Computed values

Si on a Hf site at the (011) twin boundary of monoclinic HfO2 (charge state 0, one solute atom per 1.13 nm²) was studied in GGA-PBEsol (remark: not checked against measurements), where its solute binding energy at the most stable site relative to a substitutional site in bulk HfO2, negative if bound equals -1.59 eV.